{"formula": "tBuOH adsorbed on bare Mo(110)", "case": "molecularly adsorbed at 0.89 per nm²", "xc": "r2SCAN+rVV10", "shortest bond from adsorbate O to surface Mo [Å]": 2.36, "largest change in C-O bond length on adsorption [Å]": 0.071, "largest change in O-H bond length on adsorption [Å]": 0.017, "largest change in C-C bond length on adsorption [Å]": -0.011}